hybrid DFT (HSE06) predicts that Rh2Co3Ni (C2/m) (+2% uniaxial strain along [001], other dimensions held) has a density of states within about 0.2 eV of the Fermi level of 0.305 states/eV per atom, a spin polarisation near the Fermi level of -14.29 % and a largest spin moment on one atom of 2.327 μB.
MACE-MPA-0 (machine-learned potential) predicts that B2 CoAl (Pm-3m) (+3% biaxial strain in the (111) plane, other dimensions held) (remark: without LO-TO splitting) has a highest zone-center phonon frequency of 272 cm⁻¹.